At the rev-vdW-DF2 level, W(CO)6 on Ru(0001) bearing a (2×2) quarter layer of O at hcp sites (not dissociated, surface concentration 0.99E14 cm-2) (remark: at best metastable, as a reacted form is lower in r2SCAN+rVV10) shows a shortest bond from adsorbate W to surface Ru of 2.83 Å.